DFT results

Q: What does transition-state theory on r2SCAN+rVV10 (no better than guessing on published processes) give for the initial uptake of bis(cyclopentadienyl)dihydridomolybdenum with no inhibitor on clean molybdenum (110) versus OH-terminated amorphous SiO2 (4.1 OH/nm²) (precursor pressure of 10 Pa) (remark: this method missed its lab check on sticking probabilities; first steps on ideal surfaces, not a film's selectivity; one patch of a glass that a learned potential made; the limits are for a further step that takes 1 s or no time; the slab has a lower form; this approach missed its lab check on selectivity; uptake on Mo(110) may be too high; uptake on SiO2 may be too high)?
A: The lower bound on log10 of the ratio of uptake rates, Mo(110) to SiO2, at 150 °C is 0.0, the lower bound on log10 of the ratio of uptake rates, Mo(110) to SiO2, at 250 °C is 4.7, the upper estimate of log10 of the uptake rate on Mo(110) relative to SiO2 at 150 °C is 7.5 and the upper estimate of log10 of the uptake rate on Mo(110) relative to SiO2 at 250 °C is 6.9.